First-principles data

Crystal, System, Method, Remark, Result, lab value
Pm-3m Ba3SnO(111) on Pmn21 Ag3PS4(010), -, r2SCAN+rVV10, this method failed a lab check: work of separation, work of separation 1.51 J m⁻², -
Pb(111) on BaF2(111) (fluorite structure), -, r2SCAN+rVV10, this method failed a lab check: a work of adhesion's change between two substrates, work of separation 0.28 J m⁻²; adhesion work (no more than twice the surface energy of the metal) 0.28 J m⁻²; equilibrium contact angle 113 deg, -
La0.5Y0.5Al0.5Ga0.5O3/AgNbO3 heterojunction on a (001) LSAT substrate, -, a dielectric-dependent hybrid + spin-orbit coupling, this method failed a lab check: barrier for electrons, CBO (AgNbO3 relative to La0.5Y0.5Al0.5Ga0.5O3) -3.787 eV, -
Ti3AlC2(0001) on a TiO2(112) (I41/amd) substrate, -, r2SCAN+rVV10, -, shortest nearest-neighbour distance across the interface 2.04 Å; interfacial dipole -0.76 eV, -
NiSi2(111) on an InGaZnO4(11-20) substrate, -, r2SCAN+rVV10, this method failed a lab check: work of separation, work of separation 1.60 J m⁻², -
Pb(001) on CoSi(001) (FeSi structure), -, r2SCAN+rVV10, -, work of separation 1.57 J m⁻²; adhesion work (no more than twice the surface energy of the metal) 0.93 J m⁻²; equilibrium contact angle 0 deg; interfacial distance 2.14 Å, -
"ZnSnAs2(100) on an InAs(100) substrate, lattice match 3", -, r2SCAN+rVV10, -, smallest atom-to-atom distance between the two slabs 2.45 Å, -
SrSnO3/Ba0.5Pb0.5Hf0.75Ti0.25O3 heterojunction on a (001) Ba0.5Pb0.5Hf0.75Ti0.25O3 substrate, -, a dielectric-dependent hybrid + spin-orbit coupling, -, VBO (SrSnO3 relative to Ba0.5Pb0.5Hf0.75Ti0.25O3) -0.998 eV; calculated bandgap of SrSnO3 4.061 eV; calculated bandgap of Ba0.5Pb0.5Hf0.75Ti0.25O3 3.719 eV, -
Na2Te(111)/hexagonal CdSe(0001)A stack, -, r2SCAN+rVV10 with HSE06 band edges, -, VBO (Na2Te relative to CdSe) -0.24 eV; CBO (Na2Te relative to CdSe) 1.02 eV, -
"a-SiO2/largely crystalline HfO2 with a mixed VO_x–CaO_x layer (75% V, 25% Ca)", -, r2SCAN with HSE06's opening, a learned potential made the glass, calculated VBM-to-CBM gap of the slab 3.001 eV, -
Fm-3m BaF2(111) on Fm-3m Au(111), -, r2SCAN+rVV10, an idealized interface; this method failed its lab check, inverse interface capacitance (electronic response only) 1.9 m²/F; ΔEOT (frozen ions) 0.7 Å, -
CdTe(110)–WB2 interface, -, r2SCAN with HSE06 band edges, this method failed its lab check, n-SBH 0.22 eV; p-SBH 1.02 eV, -
PtO2/HfNCl vdW heterojunction, -, r2SCAN+rVV10 with HSE06 band edges, -, CBO (PtO2 relative to HfNCl) -0.738 eV, -
P-421c Pd4Se(001) on R-3 SbI3(0001), -, r2SCAN+rVV10, -, shortest nearest-neighbour distance across the interface 2.56 Å; interfacial dipole -0.03 eV, -
H interstitial at the A-type CoSi2(111)/Si(111) interface, 1.95×10¹⁴ per cm², hybrid DFT (HSE06), an idealized interface; the same calculation in r2SCAN failed its lab check, "barrier height for electrons (ΦB,n) 0.36 eV; ΦBp 0.80 eV", -
"MgSiAs2(001)/GaAs(100) stack, lattice match 2", -, r2SCAN+rVV10 with dielectric-dependent hybrid r2SCAN band edges, not checked against measurements, VBO (MgSiAs2 relative to GaAs) -0.38 eV; CBO (MgSiAs2 relative to GaAs) 0.25 eV, -
Pd(111) on C(0001) (graphite structure), -, r2SCAN+rVV10, this method failed its lab check, work of separation 0.61 J m⁻²; adhesion work (no more than twice the surface energy of the metal) 0.61 J m⁻²; equilibrium contact angle 133 deg, "Pd on C (graphite): work of adhesion 2.5 J/m² (1833 K, liquid metal, contact angle)"
NaNbO3/KxAg1−xTaO3 (x = 0.5) heterojunction on a (001) SrTiO3 substrate, -, a dielectric-dependent hybrid + spin-orbit coupling, this method failed a lab check: barrier for electrons, CBO (K0.5Ag0.5TaO3 relative to NaNbO3) 0.406 eV, -
crystalline MoNbN2 on amorphous HfSiO4, -, DFT (r2SCAN), a learned potential made the glass; this method failed its lab check, "Φm,eff 3.917 eV", -
"crystalline Mo3Ag on top of amorphous HfO2, with 7 O/nm² at the interface", -, DFT (r2SCAN), a learned potential made the glass, vacuum work function of the separated metal slab 5.066 eV; work of adhesion Wad for rigid separation 2.472 J m⁻², -
Cmcm CaSO4(100) on R-3m CdCN2(11-20), -, r2SCAN+rVV10 with HSE06 band edges, -, VBO (CaSO4 relative to CdCN2) -2.58 eV; CBO (CaSO4 relative to CdCN2) 2.04 eV, -
Pd3B(010) contact on Na2Se(111), -, r2SCAN+rVV10 with HSE06 band edges, this method failed a lab check: a barrier's change between two metals on one substrate, n-SBH 0.54 eV; p-SBH 2.41 eV, -
HfO2(010) (Pbca)/GaP(110) stack, -, r2SCAN+rVV10 with HSE06 band edges, -, VBO (HfO2 relative to GaP) -3.53 eV; CBO (HfO2 relative to GaP) 0.26 eV, -
crystalline Hf3AlC4 on top of amorphous ZrO2, -, r2SCAN with HSE06 band edges, a learned potential made the glass; doubtful, p-SBH 3.162 eV, -
ZnSe0.375Te0.625/CdS0.6875Se0.25Te0.0625 on InP(001), -, HSE06 + spin-orbit coupling, -, CBO (CdS0.6875Se0.25Te0.0625 relative to ZnSe0.375Te0.625) -1.025 eV; VBO (ZnSe0.375Te0.625 relative to CdS0.6875Se0.25Te0.0625) 0.786 eV; calculated bandgap of ZnSe0.375Te0.625 1.857 eV; calculated bandgap of CdS0.6875Se0.25Te0.0625 1.617 eV, -
monolayer PdSe2 on Ag(100), -, r2SCAN+rVV10, -, work of adhesion W_adh for rigid separation 1.010 J m⁻²; interlayer distance 2.371 Å; contact work function 4.295 eV; vacuum level shift on adding the 2D layer 0.261 eV, -
Fm-3m TiN(100) on F-43m AlP(110), -, r2SCAN+rVV10 with HSE06 band edges, this method failed a lab check: a barrier's change between two metals on one substrate, n-SBH 0.71 eV; p-SBH 1.55 eV, -
RuGe(100) on a BaNiO3(11-20) substrate, -, r2SCAN+rVV10, -, work of separation 1.31 J m⁻²; shortest nearest-neighbour distance across the interface 1.86 Å; interfacial dipole 0.22 eV, -
GeH/In2Se3-tet vdW heterojunction, -, r2SCAN+rVV10 with HSE06 band edges, -, CBO (GeH relative to In2Se3-tet) 0.829 eV, -
Cd2SeTe(110)–Zn interface, -, DFT (r2SCAN), -, specific interfacial energy 0.46 J m⁻², -
GaN(10-10)–Ru2B3 interface, -, r2SCAN with HSE06 band edges, this method failed its lab check, n-SBH 0.99 eV; p-SBH 2.16 eV, -
Pmmn Cu3Sn(100) on R-3m RbErS2(10-14), -, r2SCAN+rVV10, this method failed a lab check: work of separation, work of separation 0.59 J m⁻², -